First-principles data

Within PBEsol, Nb12Mn3Fe (space group Fm-3) is found to have a mean atomic volume of 15.9 Å³ per atom.